Simulation summary

* Nb6WPt in No. 139, (100) slab, slab thickness = 4.6 Å: DFT-r2SCAN electronic density of states near the Fermi level (within about 0.2 eV) 1.108 states/eV per atom
* Mg4AgCu in I422, (100) surface, 13.0 Å film: HISS electronic density of states near the Fermi level (within about 0.2 eV) 0.379 states/eV per atom
* MoMn2Al in No. 123, (110) slab, slab thickness = 8.3 Å: DFT-PBEsol electronic density of states near the Fermi level (within about 0.2 eV) 0.823 states/eV per atom, DOS spin polarization near EF -33.60 %, largest single-site spin moment (m_max) 1.934 μB
* Zr2VFe3 in No. 194, (10-10) slab, slab thickness = 13.0 Å: DFT-r2SCAN (remark: doubtful) electronic density of states near the Fermi level (within about 0.2 eV) 0.958 states/eV per atom, DOS spin polarization near EF -12.10 %, largest single-site spin moment (m_max) 2.760 μB
* MgYPt2 in Fm-3m, (110) surface, 9.4 Å film: DFT-HSE06 electronic density of states near the Fermi level (within about 0.2 eV) 0.381 states/eV per atom
* W5Ag in No. 65, (100) slab, slab thickness = 9.1 Å: r2SCAN+SOC electronic density of states near the Fermi level (within about 0.2 eV) 0.898 states/eV per atom
* CaAg2GaS4 in I-42m, (100) surface, 13.6 Å film: HISS electronic density of states near the Fermi level (within about 0.2 eV) 0.282 states/eV per atom
* Pt3In2Sb in No. 63, (010) slab, slab thickness = 10.6 Å: DFT-r2SCAN (remark: doubtful) electronic density of states near the Fermi level (within about 0.2 eV) 0.459 states/eV per atom
* In3BiTe4 in No. 139, (100) slab, slab thickness = 9.4 Å: DFT-PBEsol electronic density of states near the Fermi level (within about 0.2 eV) 0.579 states/eV per atom
* MgAg3In3 in No. 148, (10-11) slab, slab thickness = 12.7 Å: r2SCAN+SOC electronic density of states near the Fermi level (within about 0.2 eV) 0.349 states/eV per atom
* CdHg2Te3 in No. 22, (110) slab, slab thickness = 4.5 Å: DFT-HSE06 (remark: doubtful) electronic density of states near the Fermi level (within about 0.2 eV) 0.261 states/eV per atom
* NiCuSb2 in No. 164, (10-10) slab, slab thickness = 10.5 Å: DFT-r2SCAN electronic density of states near the Fermi level (within about 0.2 eV) 0.432 states/eV per atom